Computed values

LAK on r²SCAN geometries predicts that a Ga atom (bonded to 5 O; to 4 O without the defect; 3.68 Å from the defect) at interstitial H (charge -1; as H on metal; nearest metals Ga at 1.6 Å, Ga at 2.0 Å, Ga at 2.5 Å, Ga at 3.1 Å and Zn at 3.4 Å) in amorphous Ga-Zn oxide (Ga:Zn = 2:1) (remark: such values missed their lab check; a learned potential made the glass; usually not the lowest form at this charge) has a C_Q(⁷¹Ga) of 14.5 MHz.